Calculated properties

Q: What does ωB97X-D3(BJ) give for the pre-reaction complex of the gas-phase protolysis YCl3 + H2O2 → Y(OOH)Cl2 + HCl (singlet state)?
A: The H–Cl distance (bond formed in the reaction) is 2.62 Å and the hydrogen-chlorine bond order from Mayer analysis for the bond that the reaction forms is 0.04.

Q: What does ωB97X-D3(BJ) give for the first-order saddle point on the gas-phase protolysis pathway from SiCl4 + CH3CH2OH to SiCl3OCH2CH3 + HCl (reaction path with spin multiplicity 1)?
A: The r_H–Cl (forming bond) is 1.68 Å and the Mayer bond order of the incipient H···Cl bond is 0.40.

Task: estimate the ωB97X-D3(BJ) result for the transition state of the gas-phase protolysis WOCl4 + HBr → WOBrCl3 + HCl (singlet path).
Answer: r_H–Cl (forming bond) 1.46 Å and Mayer bond order of the incipient H···Cl bond 0.57

Q: What does ωB97X-D3(BJ) give for the reaction VOCl3(g) + SiH2Cl2(g) → VO(SiHCl2)Cl2(g) + HCl(g)?
A: The r(H–Cl) for the bond formed in the second product is 1.28 Å and the Mayer bond order between the newly bonded H and Cl atoms in the second product is 0.99.

Q: What does ωB97X-D3(BJ) give for the reactant complex of the gas-phase protolysis MoO2Cl2 + CH3CH2OH → MoO2(CH3CH2O)Cl + HCl (singlet)?
A: The H–Cl distance (bond formed in the reaction) is 2.57 Å and the hydrogen-chlorine bond order from Mayer analysis for the bond that the reaction forms is 0.00.

Q: What does ωB97X-D3(BJ) give for the activated complex of the gas-phase reaction in which SiHCl3 silylates ReCl5 to yield Re(SiCl3)Cl4 and HCl (along the triplet reaction path)?
A: The r_H–Cl (forming bond) is 1.58 Å and the Mayer bond order of the incipient H···Cl bond is 0.40.

Q: What does ωB97X-D3(BJ) give for the pre-reaction complex of the gas-phase protolysis MoOCl4 + CH3SH → MoO(CH3S)Cl3 + HCl (singlet state)?
A: The H–Cl distance (bond formed in the reaction) is 2.98 Å and the hydrogen-chlorine bond order from Mayer analysis for the bond that the reaction forms is 0.00.

Q: What does ωB97X-D3(BJ) give for the first-order saddle point on the gas-phase protolysis pathway from NbCl5 + CH3CH2OH to Nb(CH3CH2O)Cl4 + HCl (reaction path with spin multiplicity 1)?
A: The r_H–Cl (forming bond) is 1.44 Å and the Mayer bond order of the incipient H···Cl bond is 0.65.